r2SCAN run on amorphous phase of In-Ga-Zn-O with 1:4:1 cation stoichiometry, O atom (bonded to 2 Ga and 1 Zn; 3.82 Å from the defect) at an O vacancy holding one H (charge +1; as H on metal; the missing O was bonded to 1 In, 1 Ga and 1 Zn; nearest metals Ga at 2.1 Å, Zn at 2.1 Å, In at 2.7 Å, Ga at 2.7 Å and Zn at 3.1 Å) (remark: not checked against measurements; a learned potential made the glass; without the cell's charged background, about 0.2 eV higher per unit of positive charge; with the core hole its sign may differ) finished: ΔEB(O 1s, initial state) with respect to the pristine-film O average = 0.41 eV, initial-state contribution to the O 1s binding energy shift, referenced to the same atom with no defect present = -0.01 eV
r2SCAN run on amorphous In-Ga-Zn oxide (In:Ga:Zn = 1:3:6), O atom (bonded to 1 Ga and 3 Zn; 2.74 Å from the defect) at an O vacancy with one H 2.9 Å away (charge -1; as H on metal; the missing O was bonded to 1 Ga and 2 Zn; the metals nearest to the vacant site are Ga at 1.5 Å, Zn at 1.7 Å, Zn at 1.8 Å, Zn at 2.7 Å and Ga at 3.3 Å) (remark: not checked against measurements; a learned potential made the glass; metals trap two of the electrons, and in HSE06 such forms are almost never as stable as charge +1; without the cell's charged background, about 0.2 eV higher per unit of positive charge; with the core hole its sign may differ) finished: ΔEB(O 1s, initial state) with respect to the pristine-film O average = 0.09 eV, initial-state contribution to the O 1s binding energy shift, referenced to the same atom with no defect present = -0.08 eV
r2SCAN run on Ga2O3 in the amorphous phase, O atom (bonded to 3 Ga; 3.90 Å from the defect) at interstitial H (charge -1; as H on metal; nearest metals Ga at 1.5 Å, Ga at 2.5 Å, Ga at 2.8 Å, Ga at 3.0 Å and Ga at 3.2 Å) (remark: not checked against measurements; a learned potential made the glass; usually not the lowest form at this charge; includes a lasting rearrangement of the glass; without the cell's charged background, about 0.2 eV higher per unit of positive charge; with the core hole its sign may differ) finished: ΔEB(O 1s, initial state) with respect to the pristine-film O average = -0.08 eV, initial-state contribution to the O 1s binding energy shift, referenced to the same atom with no defect present = -0.06 eV
r2SCAN run on amorphous oxide of In and Ga in the atomic ratio 1:2, O atom (bonded to 3 Ga; 3.93 Å from the defect) at an O vacancy holding one H (charge -1; as H on metal; the missing O was bonded to 1 In and 3 Ga; nearest metals Ga at 1.4 Å, Ga at 2.0 Å, Ga at 2.3 Å, In at 3.1 Å and Ga at 3.3 Å) (remark: not checked against measurements; a learned potential made the glass; metals trap two of the electrons, and in HSE06 such forms are almost never as stable as charge +1; without the cell's charged background, about 0.2 eV higher per unit of positive charge; with the core hole its sign may differ) finished: ΔEB(O 1s, initial state) with respect to the pristine-film O average = -0.73 eV, initial-state contribution to the O 1s binding energy shift, referenced to the same atom with no defect present = 0.07 eV
r2SCAN run on amorphous phase of In-Ga-Zn-O with 3:1:1 cation stoichiometry, O atom (bonded to 2 In, 1 Ga and 1 Zn; 3.30 Å from the defect) at interstitial H (charge -1; as H on metal; nearest metals In at 1.8 Å, In at 2.2 Å, In at 2.8 Å, Ga at 3.6 Å and In at 3.6 Å) (remark: not checked against measurements; a learned potential made the glass; the structure isn't a minimum in HSE06; usually not the lowest form at this charge; includes a lasting rearrangement of the glass; without the cell's charged background, about 0.2 eV higher per unit of positive charge; with the core hole its sign may differ) finished: ΔEB(O 1s, initial state) with respect to the pristine-film O average = 0.23 eV, initial-state contribution to the O 1s binding energy shift, referenced to the same atom with no defect present = 0.18 eV
r2SCAN run on amorphous Ga-Zn oxide (Ga:Zn = 1:1), O atom (bonded to 1 Ga and 2 Zn; to 2 Ga and 1 Zn without the defect; 3.01 Å from the defect) at interstitial H (charge -1; as a hydroxyl; nearest metals Zn at 2.4 Å, Zn at 2.4 Å, Zn at 2.5 Å, Zn at 2.6 Å and Ga at 2.7 Å) (remark: not checked against measurements; a learned potential made the glass; metals trap two of the electrons; includes a lasting rearrangement of the glass; without the cell's charged background, about 0.2 eV higher per unit of positive charge; with the core hole its sign may differ) finished: ΔEB(O 1s, initial state) with respect to the pristine-film O average = -0.74 eV, initial-state contribution to the O 1s binding energy shift, referenced to the same atom with no defect present = -0.42 eV
r2SCAN run on amorphous oxide of In and Ga in the atomic ratio 1:5, O atom (bonded to 3 Ga; 2.84 Å from the defect) at an O vacancy holding two H (charge 0; as two H on metals; the missing O was bonded to 1 In and 2 Ga; nearest metals Ga at 1.6 Å, Ga at 2.1 Å, In at 2.4 Å, Ga at 3.2 Å and Ga at 3.6 Å) (remark: not checked against measurements; a learned potential made the glass; with the core hole its sign may differ) finished: ΔEB(O 1s, initial state) with respect to the pristine-film O average = 0.24 eV, initial-state contribution to the O 1s binding energy shift, referenced to the same atom with no defect present = -0.04 eV
r2SCAN run on amorphous oxide of In and Ga in the atomic ratio 3:1, O atom (bonded to 3 In and 1 Ga; 2.26 Å from the defect) at interstitial H (charge -1; as a hydroxyl; nearest metals In at 2.4 Å, Ga at 2.6 Å, In at 2.6 Å, In at 2.7 Å and In at 2.8 Å) (remark: not checked against measurements; a learned potential made the glass; it may ionize in a larger cell; metals trap two of the electrons, and in HSE06 such forms are almost never as stable as charge +1; without the cell's charged background, about 0.2 eV higher per unit of positive charge; with the core hole its sign may differ) finished: ΔEB(O 1s, initial state) with respect to the pristine-film O average = -0.18 eV, initial-state contribution to the O 1s binding energy shift, referenced to the same atom with no defect present = 0.00 eV
r2SCAN run on amorphous oxide of Ga and Zn in the atomic ratio 1:5, O atom (bonded to 1 Ga and 3 Zn; 3.56 Å from the defect) at an O vacancy holding one H (charge -1; as H on metal; the missing O was bonded to 2 Ga and 1 Zn; nearest metals Ga at 1.4 Å, Ga at 1.6 Å, Zn at 1.7 Å, Zn at 3.2 Å and Zn at 3.3 Å) (remark: not checked against measurements; a learned potential made the glass; it may ionize in a larger cell; metals trap two of the electrons, and in HSE06 such forms are almost never as stable as charge +1; without the cell's charged background, about 0.2 eV higher per unit of positive charge; with the core hole its sign may differ) finished: ΔEB(O 1s, initial state) with respect to the pristine-film O average = 0.62 eV, initial-state contribution to the O 1s binding energy shift, referenced to the same atom with no defect present = 0.05 eV
r2SCAN run on amorphous phase of In-Ga-Zn-O with 2:3:1 cation stoichiometry, O atom (bonded to 2 Ga and 1 Zn; 2.88 Å from the defect) at interstitial H (charge -1; as H on metal; nearest metals In at 1.8 Å, Zn at 1.9 Å, Ga at 2.3 Å, In at 2.6 Å and In at 3.5 Å) (remark: not checked against measurements; a learned potential made the glass; usually not the lowest form at this charge; includes a lasting rearrangement of the glass; without the cell's charged background, about 0.2 eV higher per unit of positive charge; with the core hole its sign may differ) finished: ΔEB(O 1s, initial state) with respect to the pristine-film O average = 0.28 eV, initial-state contribution to the O 1s binding energy shift, referenced to the same atom with no defect present = 0.18 eV
r2SCAN run on InGaZnO4 in the amorphous phase, O atom (bonded to 2 In and 2 Zn; 2.59 Å from the defect) at an O vacancy holding one H (charge -1; as H on metal; the missing O was bonded to 1 In, 1 Ga and 1 Zn; nearest metals Ga at 1.7 Å, Zn at 1.7 Å, In at 2.4 Å, Ga at 2.6 Å and In at 2.9 Å) (remark: not checked against measurements; a learned potential made the glass; it may ionize in a larger cell; metals trap two of the electrons, and in HSE06 such forms are almost never as stable as charge +1; without the cell's charged background, about 0.2 eV higher per unit of positive charge; with the core hole its sign may differ) finished: ΔEB(O 1s, initial state) with respect to the pristine-film O average = 0.28 eV, initial-state contribution to the O 1s binding energy shift, referenced to the same atom with no defect present = -0.22 eV
r2SCAN run on amorphous In-Zn oxide (In:Zn = 1:1), O atom (bonded to 2 In and 2 Zn; 3.40 Å from the defect) at an O vacancy (charge 0; the missing O was bonded to 1 In and 3 Zn; nearest metals In at 1.5 Å, Zn at 1.9 Å, Zn at 2.2 Å, Zn at 2.9 Å and Zn at 3.3 Å) (remark: not checked against measurements; a learned potential made the glass; with the core hole its sign may differ) finished: ΔEB(O 1s, initial state) with respect to the pristine-film O average = 0.05 eV, initial-state contribution to the O 1s binding energy shift, referenced to the same atom with no defect present = -0.26 eV
r2SCAN run on amorphous oxide of In and Zn in the atomic ratio 5:1, O atom (bonded to 4 In; to 3 In and 1 Zn without the defect; 2.28 Å from the defect) at an O vacancy with one H 3.4 Å away (charge -1; as H on metal; the missing O was bonded to 3 In and 1 Zn; the metals nearest to the vacant site are In at 1.7 Å, In at 2.0 Å, In at 2.4 Å, In at 2.5 Å and Zn at 3.7 Å) (remark: not checked against measurements; a learned potential made the glass; the structure isn't a minimum in HSE06; it may ionize in a larger cell; metals trap two of the electrons, and in HSE06 such forms are almost never as stable as charge +1; without the cell's charged background, about 0.2 eV higher per unit of positive charge; with the core hole its sign may differ) finished: ΔEB(O 1s, initial state) with respect to the pristine-film O average = 0.03 eV, initial-state contribution to the O 1s binding energy shift, referenced to the same atom with no defect present = -0.06 eV
r2SCAN run on amorphous In-Ga-Zn oxide (In:Ga:Zn = 2:1:2), O atom (bonded to 1 In, 1 Ga and 1 Zn; 2.46 Å from the defect) at interstitial H (charge +1; as a hydroxyl; nearest metals Zn at 2.3 Å, Ga at 2.5 Å, Zn at 2.5 Å, In at 2.7 Å and Ga at 2.9 Å) (remark: not checked against measurements; a learned potential made the glass; without the cell's charged background, about 0.2 eV higher per unit of positive charge; with the core hole its sign may differ) finished: ΔEB(O 1s, initial state) with respect to the pristine-film O average = -0.02 eV, initial-state contribution to the O 1s binding energy shift, referenced to the same atom with no defect present = 0.23 eV
r2SCAN run on amorphous oxide of In and Zn in the atomic ratio 1:2, O atom (bonded to 1 In and 3 Zn; 2.93 Å from the defect) at interstitial H (charge -1; as a hydroxyl; nearest metals Zn at 2.7 Å, In at 2.7 Å, Zn at 2.8 Å, Zn at 3.1 Å and Zn at 3.1 Å) (remark: not checked against measurements; a learned potential made the glass; it may ionize in a larger cell; metals trap two of the electrons, and in HSE06 such forms are almost never as stable as charge +1; includes a lasting rearrangement of the glass; without the cell's charged background, about 0.2 eV higher per unit of positive charge; with the core hole its sign may differ) finished: ΔEB(O 1s, initial state) with respect to the pristine-film O average = 0.15 eV, initial-state contribution to the O 1s binding energy shift, referenced to the same atom with no defect present = -0.07 eV
r2SCAN run on amorphous In-Zn oxide (In:Zn = 1:5), O atom (bonded to 1 In and 3 Zn; 3.29 Å from the defect) at an O vacancy (charge 0; the missing O was bonded to 1 In and 3 Zn; nearest metals Zn at 1.7 Å, Zn at 1.7 Å, Zn at 1.7 Å, In at 2.5 Å and In at 3.4 Å) (remark: not checked against measurements; a learned potential made the glass; with the core hole its sign may differ) finished: ΔEB(O 1s, initial state) with respect to the pristine-film O average = -0.21 eV, initial-state contribution to the O 1s binding energy shift, referenced to the same atom with no defect present = 0.06 eV
r2SCAN run on amorphous Ga-Zn oxide (Ga:Zn = 1:2), O atom (bonded to 2 Ga and 1 Zn; 3.85 Å from the defect) at interstitial H (charge -1; as H on metal; nearest metals Zn at 1.6 Å, Zn at 1.7 Å, Zn at 2.0 Å, Zn at 2.7 Å and Zn at 3.4 Å) (remark: not checked against measurements; a learned potential made the glass; usually not the lowest form at this charge; without the cell's charged background, about 0.2 eV higher per unit of positive charge; with the core hole its sign may differ) finished: ΔEB(O 1s, initial state) with respect to the pristine-film O average = 0.53 eV, initial-state contribution to the O 1s binding energy shift, referenced to the same atom with no defect present = 0.00 eV
r2SCAN run on amorphous oxide of In and Zn in the atomic ratio 2:1, O atom (bonded to 2 In and 1 Zn; to 3 In and 1 Zn without the defect; 3.01 Å from the defect) at an O vacancy (charge 0; the missing O was bonded to 3 In; nearest metals In at 1.3 Å, In at 1.7 Å, In at 3.4 Å, Zn at 3.5 Å and In at 3.5 Å) (remark: not checked against measurements; a learned potential made the glass; the structure isn't a minimum in HSE06; it may ionize in a larger cell; includes a lasting rearrangement of the glass; with the core hole its sign may differ) finished: ΔEB(O 1s, initial state) with respect to the pristine-film O average = -0.11 eV, initial-state contribution to the O 1s binding energy shift, referenced to the same atom with no defect present = -0.30 eV
r2SCAN run on amorphous In-Ga-Zn oxide (In:Ga:Zn = 2:1:3), O atom (bonded to 1 In, 1 Ga and 1 Zn; 3.07 Å from the defect) at an O vacancy holding two H (charge 0; as two H on metals; the missing O was bonded to 1 Ga and 3 Zn; nearest metals Zn at 1.9 Å, Zn at 2.0 Å, Zn at 2.5 Å, Ga at 3.2 Å and Zn at 3.3 Å) (remark: not checked against measurements; a learned potential made the glass; with the core hole its sign may differ) finished: ΔEB(O 1s, initial state) with respect to the pristine-film O average = 0.06 eV, initial-state contribution to the O 1s binding energy shift, referenced to the same atom with no defect present = -0.04 eV
r2SCAN run on amorphous oxide of Ga and Zn in the atomic ratio 5:1, O atom (bonded to 4 Ga; 3.84 Å from the defect) at interstitial H (charge -1; as a hydroxyl; nearest metals Zn at 2.3 Å, Ga at 2.3 Å, Ga at 2.4 Å, Ga at 2.7 Å and Ga at 3.0 Å) (remark: not checked against measurements; a learned potential made the glass; metals trap two of the electrons; includes a lasting rearrangement of the glass; without the cell's charged background, about 0.2 eV higher per unit of positive charge; with the core hole its sign may differ) finished: ΔEB(O 1s, initial state) with respect to the pristine-film O average = -0.26 eV, initial-state contribution to the O 1s binding energy shift, referenced to the same atom with no defect present = -0.03 eV
r2SCAN run on amorphous In-Ga-Zn oxide (In:Ga:Zn = 3:2:1), O atom (bonded to 1 In and 2 Ga; 3.09 Å from the defect) at interstitial H (charge +1; as a hydroxyl; nearest metals Ga at 2.4 Å, Zn at 2.7 Å, In at 2.7 Å, Ga at 2.8 Å and In at 3.2 Å) (remark: not checked against measurements; a learned potential made the glass; without the cell's charged background, about 0.2 eV higher per unit of positive charge; with the core hole its sign may differ) finished: ΔEB(O 1s, initial state) with respect to the pristine-film O average = 0.68 eV, initial-state contribution to the O 1s binding energy shift, referenced to the same atom with no defect present = 0.15 eV
r2SCAN run on amorphous In-Ga-Zn oxide (In:Ga:Zn = 1:1:2), O atom (of a hydroxyl; neighbours Zn at 1.96 Å (which has 4 O), Zn at 2.00 Å (5 O), In at 2.29 Å (6 O); H at 1.020 Å; 1.02 Å from the defect) at interstitial H (charge +1; as a hydroxyl; nearest metals Zn at 2.4 Å, Zn at 2.4 Å, Zn at 2.5 Å, In at 2.7 Å and Zn at 2.8 Å) (remark: not checked against measurements; a learned potential made the glass; includes a lasting rearrangement of the glass; without the cell's charged background, about 0.2 eV higher per unit of positive charge; with the core hole its sign may differ) finished: ΔEB(O 1s, initial state) with respect to the pristine-film O average = 0.31 eV, initial-state contribution to the O 1s binding energy shift, referenced to the same atom with no defect present = 0.22 eV
r2SCAN run on amorphous oxide of In and Ga in the atomic ratio 1:1, O atom (bonded to 3 In and 1 Ga; 2.90 Å from the defect) at interstitial H (charge +1; as a hydroxyl; nearest metals Ga at 2.3 Å, Ga at 2.4 Å, Ga at 2.7 Å, Ga at 2.8 Å and In at 2.9 Å) (remark: not checked against measurements; a learned potential made the glass; without the cell's charged background, about 0.2 eV higher per unit of positive charge; with the core hole its sign may differ) finished: ΔEB(O 1s, initial state) with respect to the pristine-film O average = 0.37 eV, initial-state contribution to the O 1s binding energy shift, referenced to the same atom with no defect present = 0.01 eV
r2SCAN run on amorphous In-Ga-Zn oxide (In:Ga:Zn = 3:1:2), O atom (bonded to 2 In and 1 Ga; 3.96 Å from the defect) at interstitial H (charge +1; as a hydroxyl; nearest metals Zn at 2.3 Å, Zn at 2.5 Å, Zn at 2.8 Å, Ga at 3.1 Å and Zn at 3.1 Å) (remark: not checked against measurements; a learned potential made the glass; without the cell's charged background, about 0.2 eV higher per unit of positive charge; with the core hole its sign may differ) finished: ΔEB(O 1s, initial state) with respect to the pristine-film O average = -0.33 eV, initial-state contribution to the O 1s binding energy shift, referenced to the same atom with no defect present = -0.04 eV
r2SCAN run on amorphous In-Ga-Zn oxide (In:Ga:Zn = 1:2:1), O atom (bonded to 3 In and 1 Zn; to 3 In without the defect; 3.24 Å from the defect) at an O vacancy (charge 0; the missing O was bonded to 1 In and 2 Ga; nearest metals Ga at 1.6 Å, Ga at 1.6 Å, In at 2.9 Å, Ga at 3.1 Å and Zn at 3.1 Å) (remark: not checked against measurements; a learned potential made the glass; with the core hole its sign may differ) finished: ΔEB(O 1s, initial state) with respect to the pristine-film O average = -0.65 eV, initial-state contribution to the O 1s binding energy shift, referenced to the same atom with no defect present = 0.28 eV
r2SCAN run on amorphous phase of In-Ga-Zn-O with 5:1:3 cation stoichiometry, O atom (bonded to 3 In and 1 Zn; 2.49 Å from the defect) at an O vacancy holding one H (charge -1; as H on metal; the missing O was bonded to 4 In; nearest metals In at 1.7 Å, In at 1.8 Å, In at 2.2 Å, In at 2.4 Å and Zn at 3.2 Å) (remark: not checked against measurements; a learned potential made the glass; it may ionize in a larger cell; metals trap two of the electrons, and in HSE06 such forms are almost never as stable as charge +1; without the cell's charged background, about 0.2 eV higher per unit of positive charge; with the core hole its sign may differ) finished: ΔEB(O 1s, initial state) with respect to the pristine-film O average = -0.02 eV, initial-state contribution to the O 1s binding energy shift, referenced to the same atom with no defect present = -0.08 eV